First-principles data

crystal	symmetry	case	functional	electron band mass [m_0]
SiGe5N8	Pm	-	DFT (LDA)	0.32
ordered Mg₀.₁₂₅Zn₀.₈₇₅O	Pm	[010] axis strained uniaxially by +1.6%	r²SCAN+D3(BJ)	0.21
WGeO₄	Pnna	+1% biaxial (010) strain at constant perpendicular cell length	DFT (PBE)	1.78
ordered YIn₀.₅Ga₀.₅O₃	P6̄m2	(101̄0) biaxial strain, ε = -0.5%	DFT (PBEsol)	0.38